Simulation summary

Calculations on NaLiPdH₄ (space group I4̄m2, no. 119) with LDA yield an electron effective mass of 0.39 m_e.

With SCAN, we obtain for In₅GaP₆ (space group P3m1, no. 156) (uniaxially strained by +1.5% along [0001], zero transverse strain) an electron effective mass of 0.08 m_e.

With rev-vdW-DF2, we obtain for HfTiO₄ (space group P2₁/m, no. 11) (remark: doubtful) an electron effective mass of 2.74 m_e.

Calculations on Ga₄PAs₃ (space group R3m, no. 160) with GGA-PBEsol yield an electron effective mass of 0.05 m_e. Experimentally, GaP0.25As0.75 (alloy, F-43m) has an electron mass of 0.15 m_e (5.7e+18 carriers per cm³, 300 K, n-type, reflectivity and Faraday rotation).

With rSCAN, we obtain for ZrSnO₄ (space group Pnc2, no. 30) an electron effective mass of 0.58 m_e.

With GGA-PBE, we obtain for Sc₅Ga₂N₇ (space group R3̄m, no. 166) an electron effective mass of 0.29 m_e.

Calculations on Ba₃SrTa₂O₉ (space group P3̄m1, no. 164) (-1.6% isotropic strain within the (112̄0) plane) with GGA-PBEsol yield an electron effective mass of 0.68 m_e.

With vdW-DF-C09, we obtain for NaBaZrBiO6 (space group F-43m) (+1% biaxial strain in the (001) plane, other dimensions held) (remark: doubtful) an electron effective mass of 0.33 m_e.

Calculations on TiSi₅C₆ (space group P3m1, no. 156) with GFN1-xTB (tight binding) yield an electron effective mass of 1.42 m_e.

Calculations on AlGa₃O₆ (space group Cm, no. 8) (-1% [001] uniaxial strain) with GGA-PBE yield an electron effective mass of 0.26 m_e.

With GGA-PBE, we obtain for CaB2SnO6 (space group R-3) (at 12 GPa) an electron effective mass of 0.75 m_e.

Calculations on Y2Sc3AlN6 (space group Cm) with revTPSS (remark: doubtful: the gap is so narrow that the bands may be inverted) yield an electron effective mass of 0.20 m_e.

With GGA-PBEsol, we obtain for Zn₂Sn₃O₈ (space group C2/m, no. 12) (under 3 GPa pressure) an electron effective mass of 0.23 m_e.

With PBE+D3(BJ), we obtain for BiSbSe₂Te (space group R3m, no. 160) an electron effective mass of 0.12 m_e.

Calculations on LaHfNO₂ (space group Pmma, no. 51) with revTPSS yield an electron effective mass of 0.49 m_e.

With LDA, we obtain for MgCdTe₂ (space group P3m1, no. 156) ([11̄00], [0001] shear strain component = +4.5%) an electron effective mass of 0.10 m_e.